{"compound": "InGa3O6", "space_group": "Cm, monoclinic", "system": "neutral antisite In on the Ga sublattice (site 2 of 3), 30-atom simulation cell, with respect to the elemental phases", "method": "TPSS", "remark": "doubtful: it includes the strain energy of another functional's geometry", "E_form [eV]": 1.74}